Simulation summary

- monoclinic Fe3Ni2Pt4 (C2/m): r2SCAN average volume per atom 13 A^3/atom
- Ga2Al3As4Sb (Imm2), (010) surface, 8.2 Å film: HISS electron affinity χ 3.9 eV